With r2SCAN+rVV10, we obtain for Rb2KInCl4 [P2/m] an electrons per atom (filled shells, In 5p) of 0.8, an electrons per atom (filled shells, Cl 3p) of 5.7 and a band centre from the valence band top (filled shells, Cl 3p) of -2.25 eV.

Calculations on AgBiOSe [Pca2_1] with r²SCAN yield an electrons per atom (filled shells, Ag 4d) of 9.8, a band centre from the valence band top (filled shells, Ag 4d) of -3.78 eV, an electrons per atom (filled shells, Bi 6s) of 1.8, a band centre from the valence band top (filled shells, Bi 6s) of -9.70 eV, an electrons per atom (filled shells, Bi 6p) of 1.5 and a band centre from the valence band top (filled shells, Bi 6p) of -4.33 eV.